{"compound": "amorphous mixed oxide of indium, gallium and zinc in the atomic proportions 1:1:2", "system": "Ga atom (bonded to 4 O; 3.81 Å from the defect) at interstitial H (charge +1; as a hydroxyl; nearest metals Zn at 2.5 Å, Zn at 2.6 Å, In at 2.7 Å, In at 2.8 Å and Ga at 2.9 Å)", "method": "r2SCAN meta-GGA", "remark": "not checked against measurements; a learned potential made the glass; includes a lasting rearrangement of the glass; without the cell's charged background, about 0.2 eV higher per unit of positive charge; with the core hole its sign may differ", "initial-state ΔBE(Ga 1s) vs. the Ga mean in the defect-free film [eV]": -0.28, "initial-state ΔBE(Ga 1s) vs. the same atom without the defect [eV]": 0.03}